First-principles data

monoclinic IrMnCl6 in C2, #5, 2D sheet, thickness 1 layer by r2SCAN+rVV10 -> ionization potential 6.7 eV
monoclinic disodium cyanamide in C2/m, #12, (0 1 0) slab, film thickness 19.8 Å by HISS -> ionization potential 5.5 eV